Calculated properties

r²SCAN+rVV10//rev-vdW-DF2 run on cyclo[C(CH2CH3)(O)CHCHCHCH] adsorbed on Ni(111) (remark: the same calculation in rev-vdW-DF2 missed its lab check) finished: reaction energy to form it from the gases CH4, H2O and H2 = 6.80 eV